Formula	Symmetry	System	Method	Remark	Result
CaBiO3	R3, #146	-	r²SCAN+D3(BJ)-ATM	doubtful	mean electron mass 4.13 m_e
RbMgAsBr6	P312, #149	-	LDA	doubtful	hole mass (harmonic mean over directions) 5.093 m_e
La2O2Se	I4/mmm, #139	-	MS1	-	computed smallest direct gap 3.031 eV
V3CN2	Immm	-	PET-OMat-S (machine-learned potential)	without LO-TO splitting	top optical phonon 699 cm-1
Cu2TlInSe4	I-4, #82	-	LDA	-	energy of formation -0.30 eV/atom
ScAuAg	I4mm, #107	-2% uniaxial strain along [110]	HSE06	-	density of states within about 0.2 eV of the Fermi level 0.275 states/eV per atom; mean Fermi velocity 6.821 10⁵ m/s; energy relative to the unstrained cell 4.639 meV/atom; uniaxial stress, positive in tension -4.038 GPa
GaSi2Ge	R3m, #160	-	LDA	-	volume 17.5 Å³/atom
Nb3TiC2Sn2	P3m1, #156	-	r2SCAN	-	phonon-limited resistivity at 300 K 21.3 μΩ cm
MgYCu3Ag	R3m, #160	-	r2SCAN	-	volume 16.5 Å³/atom
Cd5STe4	I-4, #82	+3.38% shear strain between [001] and [110]	r2SCAN	-	energy relative to the unstrained cell 2.448 meV/atom; shear stress 0.704 GPa
NbTaWMo	Pmmm, #47	-	HSEsol	-	computed band gap 0.00 eV
antiperovskite Y3AlC	-	-	PBEsol	-	shear modulus (Hill average) 65.64 GPa; Young's modulus (Hill average) 155.9 GPa; elastic constant C11 178.8 GPa; elastic constant C12 35.31 GPa; elastic constant C44 61.88 GPa; Poisson's ratio (Hill average) 0.187
Hf2TiS4Se2	P3m1, #156	-	SevenNet-l3i5+D3(BJ) (machine-learned potential)	-	energy of formation -1.49 eV/atom
Mg4Zn2Te3S3	P1, #1	-	HSE06	-	computed smallest direct gap 2.742 eV
In4BiSb3	P-43m, #215	+1.6% uniaxial strain along [001]	MACE-MPA-0 (machine-learned potential)	-	energy relative to the unstrained cell 0.754 meV/atom; uniaxial stress, positive in tension 0.424 GPa
Mg2ScAg	P4/mmm, #123	-	HSE06	-	density of states within about 0.4 eV of the Fermi level 0.501 states/eV per atom